Calculated properties

Compound & Space group & Theory & Remark & Excess enthalpy over a mechanical mixture of I4/mmm Y4Hf3 and I4/mmm La4Hf3 [meV per atom] \\
\hline
La2Y2Hf3 & Amm2, No. 38 & r2SCAN+SOC & doubtful: it includes the strain energy of another functional's geometry & 18.99 \\